First-principles data

ordered Hg0.25Cd0.75Se [P-43m, #215] was studied in r2SCAN+rVV10, where its magnetic moment equals 0.00 μB per atom.

HgIn2S4 [I-4] was studied in r2SCAN+rVV10, where its magnetic moment equals 0.00 μB per atom.

Within r2SCAN+rVV10, Tl2PdAs2Se5 [C2/c, #15] is found to have a magnetic moment of 0.00 μB per atom.

MgSn4Te5 [I4/m, #87] was studied in r2SCAN+rVV10, where its magnetic moment equals 0.00 μB per atom.

Ac4OsCI2 [P-3m1, #164] was studied in DFT-r2SCAN, where its magnetic moment equals 0.00 μB per atom.

Within r2SCAN+rVV10, BaSn2P2 [R-3m, #166] is found to have a magnetic moment of 0.00 μB per atom.

NaCl-type ZrAs was studied in DFT-r2SCAN, where its magnetic moment equals 0.00 μB per atom.

YScTe2Se2 [P21, #4] was studied in DFT-r2SCAN, where its magnetic moment equals 0.00 μB per atom.

Within DFT-HSE06, LaZnAlP2O [Pmn21] is found to have a magnetic moment of 0.00 μB per atom.

beta-ZrSi [Cmcm, #63] was studied in DFT-r2SCAN, where its magnetic moment equals 0.00 μB per atom.

Ga3N2O2F11 [C2/c, #15] was studied in r2SCAN+rVV10, where its magnetic moment equals 0.00 μB per atom.

marcasite-type RuP2 [Pnnm] was studied in DFT-r2SCAN, where its magnetic moment equals 0.00 μB per atom.

Within DFT-r2SCAN, Ac3Cu3Bi4 [I-43d, #220] is found to have a magnetic moment of 0.00 μB per atom.

BeB23As23Te [P3m1] was studied in r2SCAN+rVV10, where its magnetic moment equals 0.00 μB per atom.

rhombohedral K2Sn2O3 [R-3m] was studied in r2SCAN+rVV10, where its magnetic moment equals 0.00 μB per atom.

La2AgSn3 [P3m1, #156] was studied in DFT-r2SCAN, where its magnetic moment equals 0.00 μB per atom.